* WCl6 (R-3), at 6 GPa: vdW-DF-C09 hole mass (harmonic mean over directions) 0.543 m_e
* Hg2Mg2Sr (I4/mmm), +0.8% (100) biaxial strain: HSE06 volume 27.2 Å³/atom
* CoIn4Ni7 (P-6m2): PBEsol volume 13.4 Å³/atom
* Cd3Fe2Y4 (P2/m), spins antiparallel between neighbouring (010) planes: vdW-DF-cx net magnetic moment 0.00 μB/atom
* O6OsSr2Ti (Fm-3m): PET-OMat-S (machine-learned potential) volume 12.5 Å³/atom
* MnNb2O6 (P42/mnm), lattice fixed to that of CuNb2O6: GW (G₀W₀@r²SCAN) calculated band gap 1.81 eV
* CrAu5 (Pm): PBEsol net magnetic moment 0.00 μB/atom
* BrC3N (P21/m), at p = 4 GPa: rev-vdW-DF2 calculated smallest direct gap 2.835 eV
* L21 Ir2MnSi: PBEsol net magnetic moment 1.24 μB/atom
* Ba2PbZn2 (C2/c): HSE06 calculated band gap 0.00 eV
* As3B4InN2 (R3m): r²SCAN+rVV10 volume 12.5 Å³/atom
* FO2SeTl (P21/m): SOGGA11 calculated smallest direct gap 2.907 eV